Computed values

Ge₃₂Se₅₂Te₁₆ glass by DFT-r2SCAN (remark: a learned potential made the glass) → εs 11.4
Ge₅Se₆₃S₃₂ glass by r2SCAN+rVV10 (remark: a learned potential made the glass) → density 3.552 g/cm³, elastic modulus 11.6 GPa, ⟨CN⟩ 2.09, average bond length 2.274 Å, formation energy per atom 0.0533 eV per atom
36.1La₂O₃-54.4ZrO₂-9.5TeO₂ glass (mol%) by r2SCAN with HSE06's shift (remark: a learned potential made the glass) → computed Tauc gap energy ET 4.47 eV, refractive index at 633 nm 2.095
50.8Al₂O₃-23.8HfO₂-17.5ZrO₂-7.9Y₂O₃ glass (mol%) by r2SCAN+rVV10 (remark: a learned potential made the glass) → density 4.857 g/cm³, elastic modulus 154 GPa, mean cation coordination number 5.30, average bond length 1.973 Å, formation energy per atom -3.44 eV per atom
43.1ZnO-31.8SnO₂-22.6ZrO₂-2.6In₂O₃ glass (mol%) by r2SCAN+rVV10 (remark: a learned potential made the glass) → density 6.097 g/cm³, elastic modulus 124 GPa, mean cation coordination number 5.43, average bond length 2.072 Å, formation energy per atom -2.18 eV per atom
32.9In₂O₃-37.8ZnO-22.4WO₃-7Ga₂O₃ glass (mol%) by r2SCAN+rVV10 (remark: a learned potential made the glass) → density 6.557 g/cm³, elastic modulus 86.2 GPa, mean cation coordination number 5.16, average bond length 2.045 Å, formation energy per atom -1.88 eV per atom
amorphous Ge43In12Se23Te22 by r2SCAN with HSE06's shift (remark: a learned potential made the glass; this method failed a lab check: Tauc gap, between like materials) → computed Tauc gap energy ET 0.334 eV
26.6In₂O₃-30.4SnO₂-27.8HfO₂-15.2ZnO glass (mol%) by r2SCAN with HSE06's shift (remark: a learned potential made the glass) → refractive index at 633 nm 2.069